First-principles data

## HfCl4 adsorption on the bare alpha-quartz SiO2(0001) slab capped by siloxane bridges, molecular adsorption, coverage 0.70 nm⁻²
r²SCAN+rVV10 results
net charge of the adsorbed species by Bader partitioning: 0.02 e
shift in the local vacuum level above the surface upon adsorption: 0.07 eV

## Ru(CH3C(O)CHC(CH2)O)(acac)(CO)2 adsorbed on Ru(0001), acac: acetylacetonate
rev-vdW-DF2 results
net charge of the adsorbed species by Bader analysis: -1.55 e
ΔΦ_ads at an area of 1.59 nm² per adsorbate: -0.81 eV
highest harmonic vibrational frequency of the adsorbate: 3133 cm-1

## SiMe3(OMe) adsorbed on bare Mo(110), molecular adsorption, coverage 0.89 nm⁻²
r²SCAN+rVV10 results
net charge of the adsorbed species by Bader partitioning: -0.11 e
Φ(with adsorbate) − Φ(without adsorbate): -1.30 eV

## CH2C(O)CHC(C)O on Rh(211)
rev-vdW-DF2 results
net charge of the adsorbed species by Bader analysis: -1.05 e
ΔΦ_ads at an area of 1.07 nm² per adsorbate: -0.12 eV
highest harmonic vibrational frequency of the adsorbate: 3053 cm-1